First-principles data

When Mn on Al's site in CuAu-ordered GaAlAs2 [P-4m2] (an ordered alloy) is calculated with r2SCAN, the N_unpaired (q = +1) is 3, the N_unpaired (q = 0) is 4, the N_unpaired (q = -1) is 5, the local magnetic moment on the Mn atom in charge state +1, within its PAW sphere is 3.77 μB, the local magnetic moment on the Mn atom in charge state 0, within its PAW sphere is 4.04 μB and the local magnetic moment on the Mn atom in charge state -1, within its PAW sphere is 4.22 μB.

We ran HSE06 on a pair made of a substitutional platinum dopant and the lithium interstitial in diamond cubic Si [Fd3̄m, no. 227] (charge -1, spin 1, about Cs symmetry, nucleus: Si with 4 Si at 2.36 Å, 5.96 Å from the atom with the most spin, mean of 4 alike) (remark: the ground state is unsure; sensitive to the k-mesh; the isotropic part lacks core polarization) and found that its ²⁹Si HFC A_xx (principal value of smallest magnitude) is -14.9 MHz, its intermediate-magnitude principal value of the ²⁹Si hyperfine tensor is -15.2 MHz and its largest-magnitude principal component of A(²⁹Si) is -20.4 MHz.

We ran rev-vdW-DF2 on the band of the C-O stretch of CO bonded to Ru (mixed with the C-O stretch of CO bonded to W; one mode per cell) at the reacting site before the step W(CO)5* → W(CO)4* + CO* (earlier: W(CO)6 dissociates at its bond to CO) on bare ruthenium (0001) substrate (slab model with a cell area of 1.0 nm²) and found that its average interatomic distance in the bonds that stretch is 1.161 angstrom.

We ran rev-vdW-DF2 on the band of the O-H stretch of OH bonded to Ga and In (one mode per cell) at the reacting site before the step O-H* + ZnEt2 → O-ZnEt* + C2H6 on amorphous InGaZnO4 with 6.9 OH per nm² (1.2 nm² cell) (remark: not checked against measurements; one small patch, and a learned potential made the glass) and found that its I_IR per cell (E ⊥ surface) is 25 km/mol.

We ran r²SCAN+rVV10 on a loss peak (mostly the O-H stretch of OH bonded to Al; the higher in wavenumber of 2 such) in the infrared difference spectrum (after less before, reacting groups only, field normal to the surface, 20 cm-1 line width) of the step O-H* + HfCl4 → O-HfCl3* + HCl on a-Al₂O₃ terminated by OH at an areal density of 7.2 nm⁻² (slab model with a cell area of 1.1 nm²) (remark: not checked against measurements; one small patch, and a learned potential made the glass; other bonds also changed, which the equation doesn't show; the product may have lower forms) and found that its equivalent single-line IR intensity of the bleach (peak-height basis, per cell) is 6.1 km/mol.

We ran r²SCAN+rVV10 on a zirconium adatom on niobium (110) (remark: this method missed its lab check on metal adatoms) and found that its adatom adsorption energy, E_ads = E(slab+atom) − E(slab) − E(atom) is -5.265 eV.

We ran r²SCAN+rVV10//rev-vdW-DF2 on the dissociation of adsorbed SiCl₂ into adsorbed SiCl and Cl on the C-covered, Si-terminated Mo₃Si(110) surface (8.9 C nm⁻²) (periodic surface cell of 1.35 square nanometres) (remark: the same calculation in rev-vdW-DF2 missed its lab check on clean surfaces' barriers; the saddle has no imaginary mode on a rigid slab; the surface itself rearranges; may include a further rebuilding of the surface) and found that its TS energy shift, covered minus clean surface, gas-referenced is 0.57 eV.

We ran r2SCAN on an O atom (bonded to 3 In and 1 Zn; 3.65 Å from the defect) (the lower in shift of 2 such) at interstitial H (charge -1; as a hydroxyl; nearest metals Zn at 2.5 Å, In at 2.5 Å, Zn at 2.5 Å, In at 2.9 Å and Zn at 3.1 Å) in a-InZnO (In:Zn = 2:1) (remark: not checked against measurements; a learned potential made the glass; it may ionize in a larger cell; metals trap two of the electrons, and in HSE06 such forms are almost never as stable as charge +1; without the cell's charged background, about 0.2 eV higher per unit of positive charge; with the core hole its sign may differ) and found that its O 1s binding energy shift without final-state effects, relative to the O average in the defect-free film is 0.09 eV and its defect-induced initial-state shift in the O 1s binding energy of the same atom is 0.01 eV.